Simulation summary

Compound, Theory, Formation energy referenced to the atom in crystalline Si [eV], net energy change on hopping [eV]
"Si hopping along Si²⁺-O-Si⁴⁺ at a Si(110)/SiO2 interface, model A (across 27: Si-O-Si 149°) at -0.1% strain", PET-MAD (a learned potential), 2.98, 0.268